Simulation summary

At the PET-OMat-S (machine-learned potential) level, the (11-20) facet of lanthanum copper germanide LaCuGe [P63/mmc] (6.4 Å slab) shows a surface energy of 1.2 J/m².

According to r²SCAN, the tantalum molybdenum iridium silicide TaMoIr2Si2 [Pmc21] has a net moment of 0.1 μB per atom.

At the PBE level, the (100) surface of In2O3 [C2/m] (6.4 Å film) shows a surface energy of 0.5 J/m².

At the LDA level, Zn-site In in zinc silicon nitride [P3m1] (1 of 9 replaced) shows a lattice constant a of 3.046 Å, a lattice constant c of 5.192 Å, a mean distance from the doped site to its 4 nearest neighbours of 2.067 Å and a change in volume per atom of 2.079 %.